DFT results

compound & symmetry & theory & 11 component of the elastic stiffness tensor in Voigt notation [GPa] & 12 component of the elastic stiffness tensor in Voigt notation [GPa] & 13 component of the elastic stiffness tensor in Voigt notation [GPa] & 33 component of the elastic stiffness tensor in Voigt notation [GPa] & 44 component of the elastic stiffness tensor in Voigt notation [GPa] & 14 component of the elastic stiffness tensor in Voigt notation [GPa] \\
\hline
ordered ScTe$_{0.5}$Se$_{0.5}$ & R3m & r2SCAN meta-GGA & 129 & 41.3 & 55.5 & 144 & 56.4 & -10.5 \\